Calculated properties

Mg5ZnO6 in R32, In substituting for Zn, 1 in 4 / r2SCAN / lattice parameter a 6.071 angstrom / length of lattice vector c 12.74 angstrom / average nearest-neighbor distance at the 5-coordinate dopant site 2.151 angstrom / ΔV<sub>atom</sub>/V<sub>atom</sub> 2.263 %
RuWTa<sub>4</sub>, (110)-oriented film, thickness: approx. 9 Å / PBEsol / lattice parameter a 4.511 angstrom / b 9.737 angstrom / average nearest-neighbor distance 2.670 angstrom / z<sub>max</sub> − z<sub>min</sub> of the atomic positions 6.706 angstrom
Ag<sub>3</sub>AuY<sub>4</sub> in P4/mmm / r2SCAN / lattice parameter a 3.619 angstrom / length of lattice vector c 14.42 angstrom
PtSnS<sub>3</sub>Te in Cm / r2SCAN+D3(BJ) / lattice parameter a 24.94 angstrom / b 3.689 angstrom / length of lattice vector c 6.396 angstrom
Zn<sub>2</sub>CaTeO<sub>6</sub> in R3 / PBEsol / lattice parameter a 5.334 angstrom / length of lattice vector c 14.39 angstrom / crystal density 5.540 g/cm3 / average nearest-neighbor distance 1.988 angstrom / average nearest-neighbor distance around Zn (CN = 3) 1.997 angstrom
Co<sub>6</sub>BSi<sub>2</sub> in P-62m / r2SCAN / lattice parameter a 6.233 angstrom / length of lattice vector c 2.672 angstrom
LaAt<sub>3</sub>, iodine dopant on an astatine site (IAt) (2-fold site) in a sheet, 1 in every 24 substituted / r2SCAN / lattice parameter a 4.510 angstrom / b 10.48 angstrom / z<sub>max</sub> − z<sub>min</sub> of the atomic positions 5.062 angstrom / average nearest-neighbor distance at the 2-coordinate dopant site 3.201 angstrom / ΔA<sub>atom</sub>/A<sub>atom</sub> -0.089 %
Fe<sub>13</sub>Si<sub>2</sub> in P-1 / r2SCAN / lattice parameter a 4.039 angstrom / b 6.393 angstrom / length of lattice vector c 7.315 angstrom
ScTi5Co6 in C2/m / r2SCAN / lattice parameter a 7.390 angstrom / b 12.78 angstrom / length of lattice vector c 4.258 angstrom
palladium diselenide in Pa-3, zinc dopant on a palladium site (ZnPd), 1 in every 8 substituted / r2SCAN / lattice parameter a 6.251 angstrom / average nearest-neighbor distance at the 6-coordinate dopant site 2.674 angstrom / ΔV<sub>atom</sub>/V<sub>atom</sub> 0.694 %
BiPt<sub>2</sub>Y<sub>2</sub> in P4/mbm, hafnium dopant on an yttrium site (HfY), 1 in every 12 substituted / r2SCAN / lattice parameter a 7.953 angstrom / length of lattice vector c 3.564 angstrom / average nearest-neighbor distance at the 6-coordinate dopant site 2.778 angstrom / ΔV<sub>atom</sub>/V<sub>atom</sub> -0.980 %
chalcopyrite copper indium disulfide in I-42d, gallium dopant on a copper site (GaCu), 1 in every 8 substituted / r2SCAN / lattice parameter a 5.596 angstrom / length of lattice vector c 11.15 angstrom / average nearest-neighbor distance at the 4-coordinate dopant site 2.340 angstrom / ΔV<sub>atom</sub>/V<sub>atom</sub> 2.886 %
InCu<sub>4</sub>Sb in F-43m, cadmium dopant on an antimony site (CdSb), 1 in every 4 substituted / r2SCAN / lattice parameter a 7.123 angstrom / average nearest-neighbor distance at the 16-coordinate dopant site 2.951 angstrom / ΔV<sub>atom</sub>/V<sub>atom</sub> -1.337 %
BiMnMg<sub>14</sub> in P-6m2 / r2SCAN / lattice parameter a 6.345 angstrom / length of lattice vector c 10.29 angstrom
Al<sub>3</sub>Cu<sub>3</sub>NbTa in P4mm / r2SCAN / lattice parameter a 3.844 angstrom / length of lattice vector c 7.924 angstrom
Ba3Ca in P-6m2 / r2SCAN / lattice parameter a 4.353 angstrom / length of lattice vector c 14.43 angstrom / crystal density 3.170 g/cm3 / average nearest-neighbor distance 4.297 angstrom / shortest interatomic distance 4.278 angstrom
Ba3NF3 in P21/m, P substituting for N, 1 in 4 / HSE06 / lattice parameter a 7.724 angstrom / b 4.146 angstrom / length of lattice vector c 10.70 angstrom / average nearest-neighbor distance at the 6-coordinate dopant site 3.026 angstrom / ΔV<sub>atom</sub>/V<sub>atom</sub> 4.763 %
Bi<sub>3</sub>Te<sub>2</sub>Se<sub>2</sub> in C2/m / PBEsol / lattice parameter a 14.06 angstrom / b 4.355 angstrom / length of lattice vector c 7.403 angstrom / angle β between the conventional lattice vectors a and c 94.36 °
TiSn2S2Se4 in C2/m / r2SCAN+D3(BJ) / lattice parameter a 13.65 angstrom / b 3.680 angstrom / length of lattice vector c 8.932 angstrom / crystal density 5.114 g/cm3 / average nearest-neighbor distance 2.579 angstrom / angle β between the conventional lattice vectors a and c 105.6 °
Ir<sub>6</sub>CrV in P-6m2, palladium dopant on an iridium site (Pd<sub>Ir</sub>) (site 2 of 2), 1 in every 18 substituted / r2SCAN / lattice parameter a 5.407 angstrom / length of lattice vector c 4.306 angstrom / average nearest-neighbor distance at the 12-coordinate dopant site 2.702 angstrom / ΔV<sub>atom</sub>/V<sub>atom</sub> 0.170 %
rock-salt ScN in Fm-3m / r2SCAN / lattice parameter a 4.510 angstrom [experiment: a = 4.502 Å (rocksalt)]
Ca2LaZn2Ga2 in R-3m / r2SCAN / lattice parameter a 4.430 angstrom / length of lattice vector c 32.21 angstrom / crystal density 4.454 g/cm3 / average nearest-neighbor distance 2.822 angstrom / shortest interatomic distance 2.558 angstrom
Hf3Ti2C5 in C2/m, Ta substituting for Ti, 1 in 6 / r2SCAN / lattice parameter a 5.556 angstrom / b 16.02 angstrom / length of lattice vector c 3.208 angstrom / average nearest-neighbor distance at the 6-coordinate dopant site 2.250 angstrom / ΔV<sub>atom</sub>/V<sub>atom</sub> 0.375 %
Al<sub>2</sub>GaZnMg in I4mm, mercury dopant on an aluminum site (HgAl), 1 in every 10 substituted / r2SCAN / lattice parameter a 3.999 angstrom / length of lattice vector c 11.39 angstrom / average nearest-neighbor distance at the 8-coordinate dopant site 2.770 angstrom / ΔV<sub>atom</sub>/V<sub>atom</sub> 1.292 %
Tl2ZrCl4Br2 in C2/m, I substituting for Br, 1 in 8 / HSE06 / lattice parameter a 13.45 angstrom / b 7.263 angstrom / length of lattice vector c 7.631 angstrom / mean nearest-neighbor distance d<sub>NN</sub> of the dopant site 2.924 angstrom / ΔV<sub>atom</sub>/V<sub>atom</sub> 1.552 %
TiTaC2 in I41/amd, N substituting for C, 1 in 16 / r2SCAN / lattice parameter a 4.393 angstrom / length of lattice vector c 8.798 angstrom / average nearest-neighbor distance at the 6-coordinate dopant site 2.224 angstrom / ΔV<sub>atom</sub>/V<sub>atom</sub> -0.332 %
HgMg<sub>3</sub>Te<sub>4</sub> in P-43m / r2SCAN / lattice parameter a 6.491 angstrom
NiSrSi<sub>2</sub> in R-3m / r2SCAN / lattice parameter a 3.909 angstrom / length of lattice vector c 17.17 angstrom / crystal density 4.439 g/cm3 / average nearest-neighbor distance 2.551 angstrom / shortest interatomic distance 2.346 angstrom
ZnCoZrSc in F-43m / r2SCAN / lattice parameter a 6.458 angstrom
Pt5Se6Te4 in P-3m1, P substituting for Te (site 2 of 2), 1 in 12 / r2SCAN+D3(BJ) / lattice parameter a 3.844 angstrom / length of lattice vector c 26.11 angstrom / average nearest-neighbor distance at the 3-coordinate dopant site 2.400 angstrom / ΔV<sub>atom</sub>/V<sub>atom</sub> -0.417 %
LaPtRhGe2 in P4/nmm / r2SCAN / lattice parameter a 4.304 angstrom / length of lattice vector c 10.26 angstrom / crystal density 10.18 g/cm3 / average nearest-neighbor distance 2.664 angstrom / shortest interatomic distance 2.499 angstrom
Sn<sub>2</sub>TiS<sub>6</sub> in P-31m / HSE06+D3 / lattice parameter a 6.215 angstrom / length of lattice vector c 6.019 angstrom / crystal density 3.940 g/cm3 / average nearest-neighbor distance 2.476 angstrom / mean interlayer distance 6.019 angstrom